Calculated properties

formula & symmetry & case & functional & shear stress based on instantaneous area at a shear strain γ of 1.4% [GPa] & shear stress based on instantaneous area at a shear strain γ of 3.5% [GPa] & shear stress based on instantaneous area at a shear strain γ of 7% [GPa] & shear stress based on instantaneous area at a shear strain γ of 10.5% [GPa] & shear stress based on instantaneous area at a shear strain γ of 14% [GPa] & shear stress based on instantaneous area at a shear strain γ of 17.5% [GPa] \\
\hline
cubic GaAs & F4̄3m & sheared along [100] on (001), cell otherwise free to relax & GGA-PBEsol & 0.78 & 1.92 & 3.80 & 5.60 & 7.31 & 8.60 \\